PBEsol on HSE06 geometries predicts that the Zr$_{\mathrm{Hf}}$–F$_{\mathrm{O}}$ complex in ferroelectric orthorhombic hafnia (charge state 0, total spin 1/2, O site with CN = 3 (avg. O–Hf 2.10 Å), point group ≈ C1) (remark: the electron may be partly the host's own) has a spin population summed over all F atoms of 0.02 electrons, a spin population summed over all Hf atoms of 0.28 electrons, a spin population summed over all O atoms of 0.31 electrons and a spin population summed over all Zr atoms of 0.39 electrons.
hybrid DFT (HSE06) predicts that a C dangling bond (backed by three Si, a C adatom over a second-layer C) with P in place of the C near the interface of SiO2 on the polar faces of 4H-SiC (d = 0.4 Å into a-SiO$_{2}$ from interface 1, 4H-SiC(0001) Si face / a-SiO$_{2}$) (remark: one site in one model; one charge is only metastable; this method missed its lab check) has a Fermi level above the 4H-SiC VBM at which charge states 0 and -1 have equal formation energy of 3.62 eV and a Fermi level above the 4H-SiC VBM at which charge states -1 and -2 have equal formation energy of 3.74 eV.
hybrid DFT (HSE06) predicts that the Ge$_{\mathrm{Si}}$–C$_{\mathrm{Si}}$ complex in beta-silicon nitride (overall spin moment 0 μB when the defect charge is -2, 1 μB when it is -3, metastable arrangement when it is -2) (remark: one charge is never the lowest (negative U)) has a (2−/3−) CTL above the VBM of 5.23 eV and a (2−/3−) CTL below the CBM of 0.54 eV.
hybrid DFT (HSE06) predicts that interstitial H near the interface of HfO2 on In-terminated InAs(001) (4.7 Å into the amorphous HfO2 from interface 2, the lower cation-terminated (001) face of InAs against HfO2, bonded to 1 O at charge +1, bonded to 2 Hf at charge -1) (remark: one site in one model) has a total spin magnetisation in charge state 0 of 1 μ_B, a H–Hf bond length, the shortest bond of the H atom, in charge state 0 of 2.163 Å, a net atomic charge on the H atom from IAO population analysis, charge state 0 of 0.04 e and a largest atomic Hirshfeld spin population, on H, charge state 0 of 0.31 μ_B.
r2SCAN-D4/SMD//B3LYP-D4 gives the cleavage of the Si–O bond by aqueous H$_{2}$PO$_{4}$⁻ in the Si(OSiH$_{3}$)(OH)$_{2}$-OH cluster model of SiO$_{2}$ (3 added explicit waters, c(etchant) = 1 mol/L, associative path instead of the lowest path located) (remark: this method missed its lab check) a maximum Gibbs energy rise from the reactants or any minimum to a later transition state at 25 °C of 40.1 kJ/mol.
r2SCAN+rVV10 predicts that the etch step (*Ge)2(*GeH)Ge• + FNO(g) → (*Ge)2(*GeH)GeF + NO(g) (the dangling bond taking F from FNO) on germanium (100) surface in the 2×1 reconstruction with one hydrogen atom at each end of every dimer (1.28 nm² slab model) (remark: this method missed its lab check on barriers; no saddle was found; semilocal DFT tends to lower or remove radicals' barriers; the barrier from the intact adsorbed state is unknown) has a ΔE‡ relative to the initial state of the path of 0.00 eV and an effective activation energy E$_{a}$,eff (largest rise from any state to any subsequent state, desorption included) of 0.25 eV.
DFT (r2SCAN) predicts that a Zn atom (bonded to 4 O; 3.06 Å from the defect) at an O vacancy (charge +2; the missing O was bonded to 2 Ga and 1 Zn; nearest metals Zn at 2.6 Å, Ga at 2.9 Å, Ga at 3.0 Å, Zn at 3.1 Å and Zn at 3.2 Å) in amorphous In-Ga-Zn oxide (In:Ga:Zn = 1:1:2) (remark: such values missed their lab check; a learned potential made the glass; includes a lasting rearrangement of the glass) has a ⁶⁷Zn NMR quadrupolar coupling parameter C_Q of -14.7 MHz and a quadrupole asymmetry parameter η of 0.42.
r2SCAN+rVV10 predicts that polar orthorhombic Hf$_{0.5}$Zr$_{0.5}$O$_{2}$ (space group 29) with a cation-site Ti fraction of 12.5% (film orientation (001), biaxial strain -2%, one Hf$_{14}$Zr$_{14}$Ti$_{4}$O$_{64}$ SQS, switching path: uniform, via Pbcm, oxygen through the cation planes) (remark: not checked against measurements) has a polarisation switching barrier of 102.8 meV per formula unit, a ΔE between final and initial polarization states, E$_{final}$ − E$_{initial}$, with dopants kept on their original sites of 0.5 meV per formula unit and a half the switched polarization along c of 65.3 μC/cm².